Task: estimate the r2SCAN+rVV10 result for one CH4 molecule in amorphous TiSi2O6 (at one cell's bottleneck, in a ring of 3 Ti, 4 Si and 7 O atoms, centred 2.17 Å from the nearest atom of the undisturbed glass, closest contact H to O 2.09 Å) (remark: a learned potential made the glass).
Answer: jump distance 5.2 Å, largest net atomic displacement in the glass network on barrier crossing 0.5 Å, activation energy for that single hop out of the shallower well (coarser computational settings) 1.46 eV and barrier height of that single hop above the lower of its two minima, at coarser numerical settings 1.61 eV